First-principles data

crystal & space group & system & theory & remark & formation energy [eV per atom] \\
\hline
orthorhombic Cs$_{2}$Se (cesium selenide) & Pnma & started as Pnma & r²SCAN & - & -1.28 \\
tetragonal Hf$_{2}$Zr$_{2}$SrBa$_{3}$O$_{12}$ & I4mm & - & SevenNet-0 (machine-learned potential) & - & -3.34 \\
Ba2HfTiO6 & Fm-3m & - & RPBE & doubtful: it includes the strain energy of another functional's geometry & -2.98 \\
TiAlO₃ & R3c & - & GGA-PBE & doubtful: it includes the strain energy of another functional's geometry & -2.97 \\
tetragonal PbSrTi$_{2}$O$_{6}$ (lead strontium titanium oxide) & P4/mmm & - & r²SCAN & - & -3.03 \\
orthorhombic Al$_{3}$Ga$_{2}$N$_{4}$As & Imm2 & - & MACE-MPA-0 (machine-learned potential) & - & -0.78 \\
Sr₂HfRuO₆ & I4/m & - & PW91 & doubtful: it includes the strain energy of another functional's geometry & -2.75 \\
monoclinic ZrHfSi$_{2}$O$_{8}$ & Cm & - & r²SCAN & - & -3.19 \\